RPBE ΔSCF on r2SCAN+rVV10 geometries predicts that a surface Cu atom (bonded to 9 Cu, and to C and Co of the adsorbate; 0.1 Å above the adsorbate-free surface's top heavy atom; one of 2 alike) beside intact adsorbed Co(CO)3(NO) on bare Cu(111) (coverage 1.14 per nm²) (remark: its lab check passed, but had no case like this) has a Cu 2p3/2 BE (vs. E$_F$, one-point calibration to experiment) of 932.68 eV and a ΔE$_B$(Cu 2p3/2) relative to the substrate line of -0.13 eV. r2SCAN ΔSCF on r2SCAN+rVV10 geometries predicts that a surface Cu atom (bonded to 2 O; 0.9 Å below the adsorbate-free surface's top heavy atom; one of 2 alike) beside reacted trisilylamine (split into H8NSi3 (on Cu and O) and H (on Cu)) on clean Cu$_2$O(111) surface (surface concentration Γ = 0.81 nm⁻²) (remark: its lab check passed, but had no case like this; another termination may be more stable; the surface is metastable, as it has a lower form; its calibration, in a metal, may not carry over; other products may be lower; less sure for a transition metal in a compound) has a Cu 2p3/2 binding energy (referenced to the vacuum level of the adsorbate-free surface, calibrated to one measured line) of 937.62 eV.